Simulation summary

* ordered Mg0.5Cd0.5GeO3 (C2/c): DFT (r2SCAN) electron mass (at 5° from c) 0.32 m_e, electron mass (along b) 0.33 m_e, electron mass (at 5° from the normal to the bc plane) 0.34 m_e
* Cs3Mo2O7Br (P63/mmc): DFT (r2SCAN) electron mass (in the ab plane) 21 m_e, electron mass (along c) 3.2 m_e
* RbBi(SCN)4 (P21212): DFT (r2SCAN) electron mass (along c) 0.75 m_e, electron mass (along b) 2.7 m_e, electron mass (along a) 4.4 m_e
* Ga27As26N (P1): DFT (r2SCAN) electron mass (at 9° from c) 0.064 m_e, electron mass (across that direction) 0.062 m_e
* BaHAsO4·H2O (Pbca): DFT (r2SCAN) electron mass (along b) 0.50 m_e, electron mass (along c) 0.51 m_e, electron mass (along a) 0.51 m_e
* Tl2CaSnCl6 (R3): r2SCAN+rVV10 electron mass (in the ab plane) 2.1 m_e, electron mass (along c) 0.61 m_e
* La2NBr2F (Ibam): DFT (r2SCAN) electron mass (along a) 0.58 m_e, electron mass (along c) 0.59 m_e, electron mass (along b) 1.2 m_e
* VO(PO4) (C2/m): r2SCAN+rVV10 electron mass (along b) 4.2 m_e, electron mass (along c) 4.6 m_e, electron mass (normal to the bc plane) 37 m_e
* Ba3CaNb2O9 (P-3m1): DFT (r2SCAN) electron mass (in the ab plane) 0.91 m_e, electron mass (along c) 1.2 m_e
* Ag4TeO5 (C2/c): DFT (r2SCAN) electron mass (at 3° from the normal to the bc plane) 0.51 m_e, electron mass (along b) 0.54 m_e, electron mass (at 3° from c) 0.66 m_e
* SrLaPS (R3m): r2SCAN+rVV10 electron mass (in the ab plane) 0.40 m_e, electron mass (along c) 0.38 m_e
* CsAg2AsO4 (I-42m): DFT (r2SCAN) electron mass (in the ab plane) 0.32 m_e, electron mass (along c) 0.35 m_e
* Cs4HBr2Cl (P2/m): r2SCAN+rVV10 electron mass (along b) 0.62 m_e, electron mass (at 9° from [101]) 0.71 m_e, electron mass (at 9° from [10−1]) 1.0 m_e
* Ce2ScI6 (C2/m): r2SCAN+rVV10 electron mass (along b) 0.84 m_e, electron mass (at 25° from [101]) 3.0 m_e, electron mass (at 2° from [10−1]) 30 m_e
* Ca2Cu2ThS5 (C2/m): DFT (r2SCAN) electron mass (at 4° from [10−1]) 0.47 m_e, electron mass (along b) 0.71 m_e, electron mass (at 14° from [101]) 2.0 m_e
* Ba2CdZnSb2F2 (P-4m2): r2SCAN+rVV10 electron mass (in the ab plane) 0.13 m_e, electron mass (along c) 4.2 m_e
* ordered Rb0.5Na0.5PuBr4 (P2/m): r2SCAN+rVV10 electron mass (along b) 48 m_e
* KSnP (P63mc): r2SCAN+rVV10 electron mass (in the ab plane) 0.30 m_e, electron mass (along c) 0.69 m_e
* monoclinic K2TeBr6: r2SCAN+rVV10 electron mass (along b) 0.60 m_e, electron mass (at 16° from the normal to the ab plane) 0.74 m_e, electron mass (at 16° from a) 1.2 m_e
* WMo2Te6 (P-6m2): r2SCAN+rVV10 electron mass (in the ab plane) 0.57 m_e, electron mass (along c) 0.68 m_e
* C5H8O4 (C2/c): r2SCAN+rVV10 electron mass (at 2° from a) 4.3 m_e, electron mass (along b) 5.3 m_e, electron mass (at 2° from the normal to the ab plane) 24 m_e
* C7H10O5 (P1): r2SCAN+rVV10 electron mass (at 7° from [110]) 2.8 m_e, electron mass (at 12° from [011]) 16 m_e, electron mass (at 14° from [1−11]) 30 m_e
* C2H2AgN3 (P-1): r2SCAN+rVV10 electron mass (at 13° from c) 0.56 m_e, electron mass (at 13° from [1−10]) 0.58 m_e, electron mass (at 19° from [110]) 2.2 m_e
* Fr2MnTiS4 (Fddd): r2SCAN+rVV10 electron mass (along a) 1.2 m_e, electron mass (along b) 3.8 m_e
* CaMgTi2O6 (C2/c): DFT (r2SCAN) electron mass (at 11° from c) 1.7 m_e, electron mass (at 11° from the normal to the bc plane) 5.7 m_e
* CsCF5 (Amm2): DFT (r2SCAN) electron mass (along a) 0.53 m_e, electron mass (along c) 0.66 m_e, electron mass (along b) 0.67 m_e
* RbMgPO4 (Pna21): DFT (r2SCAN) electron mass (along b) 0.49 m_e, electron mass (along c) 0.49 m_e, electron mass (along a) 0.51 m_e
* CaMg6ZnO8 (P4/mmm): DFT (r2SCAN) electron mass (in the ab plane) 0.35 m_e, electron mass (along c) 0.40 m_e
* Sr2P2S6 (P21/c): DFT (r2SCAN) electron mass (at 16° from the normal to the bc plane) 0.66 m_e, electron mass (at 16° from c) 2.6 m_e, electron mass (along b) 4.2 m_e
* Tl6CoCl8 (R-3m): r2SCAN+U+rVV10 electron mass (in the ab plane) 48 m_e, electron mass (along c) 33 m_e
* CrTiSbO6 (P42nm): r2SCAN+U electron mass (in the ab plane) 5.1 m_e, electron mass (along c) 2.0 m_e
* KPO3 (Pnma): DFT (r2SCAN) electron mass (along c) 0.52 m_e, electron mass (along a) 0.55 m_e, electron mass (along b) 0.57 m_e